When F on C's site in C (space group Fd-3m) (charge 0, spin 3/2, about C3v symmetry, nucleus: C with 4 C at 1.48 to 1.56 Å, 1.48 Å from the atom with the most spin, mean of 6 alike) is calculated with PBEsol on HSE06 geometries (remark: a state with opposed spins is lower; not HSE06's ground state), the isotropic ¹³C hyperfine coupling constant is -7.15 MHz, the ¹³C anisotropic hyperfine parameter b (A∥ = a + 2b) is 0.58 MHz and the N↑ − N↓ in the atom's Voronoi cell is 0.003 electrons.